Calculated properties

amorphous In-Ga-Zn-O (In:Ga:Zn = 2:1:3), In atom (bonded to 6 O; to 5 O without the defect; 3.39 Å from the defect) at an O vacancy (charge +2; the missing O was bonded to 1 Ga and 2 Zn; nearest metals Zn at 2.0 Å, Ga at 2.4 Å, Zn at 2.7 Å, Zn at 2.8 Å and Ga at 3.3 Å) by DFT (r2SCAN) (remark: such values missed their lab check, which had only other elements; a learned potential made the glass; includes a lasting rearrangement of the glass) => ¹¹⁵In quadrupolar coupling constant C_Q -155 MHz, quadrupole asymmetry parameter η 0.80
wurtzite aluminium nitride [P6_3mc], Li_Al-Mg_Al associate, charge 0, spin 3/2, about Cs symmetry, nucleus: N with 2 Al at 1.86 Å, 1 Li at 1.97 Å and 1 Mg at 2.08 Å, with the most spin by PBEsol on HSE06 geometries => ¹⁴N Fermi contact hyperfine constant 4.49 MHz, dipolar hyperfine coupling T of ¹⁴N (A∥ = A_iso + 2T) 8.04 MHz, ¹⁴N nuclear quadrupole coupling constant 3.93 MHz, ∫(ρ↑ − ρ↓) dV over the atom's Voronoi cell 0.640 electrons